Computed values

1. Ba2LaSbO6 [R-3, #148], biaxially strained by +2% in the (0001) plane, cell otherwise fixed: PBE energy relative to the unstrained cell 10.59 meV/atom, mean in-plane stress, positive in tension 4.877 GPa
2. Bi2TeSe [P3m1], +2.25% biaxial strain in the (0001) plane: GFN1-xTB (tight binding) energy relative to the unstrained cell 5.078 meV/atom, mean in-plane stress, positive in tension 1.263 GPa
3. CuGaSe2 [P63/mmc], +3% biaxial strain in the (0001) plane, other dimensions held: PBEsol energy relative to the unstrained cell 12.47 meV/atom, mean in-plane stress, positive in tension 2.832 GPa
4. CoZrP2 [P4/nmm, #129], +3% axial strain in the [001] direction: MACE-MPA-0 (machine-learned potential) energy relative to the unstrained cell 5.959 meV/atom, uniaxial stress, positive in tension 4.717 GPa
5. δ′-Ti2N [I41/amd], -1.5% biaxial strain in the (001) plane: PET-OMAD-S (machine-learned potential) energy relative to the unstrained cell 7.691 meV/atom, mean in-plane stress, positive in tension -6.978 GPa
6. Fe3Co2Ni [Cmmm, #65], -3% axial strain in the [100] direction: EAM (force field) (remark: doubtful: it relaxed to a cell whose proportions differ from the given one's by over 8%) energy relative to the unstrained cell 4.284 meV/atom, uniaxial stress, positive in tension -3.815 GPa
7. Ba2TiSnO6 [Pmm2, #25], biaxially strained by +1% in the (010) plane, cell otherwise fixed: PET-OMat-S (machine-learned potential) energy relative to the unstrained cell 2.367 meV/atom, mean in-plane stress, positive in tension 2.621 GPa
8. Al2PBi [P3m1, #156], +2.4% isotropic strain within the (11-20) plane: SevenNet-0 (machine-learned potential) energy relative to the unstrained cell 7.439 meV/atom, mean in-plane stress, positive in tension 1.873 GPa